DFT results

| formula | space group | theory | calculated band gap [eV] |
|---|---|---|---|
| TiSiO₄ | Fmmm, no. 69 | MS2 | 3.83 |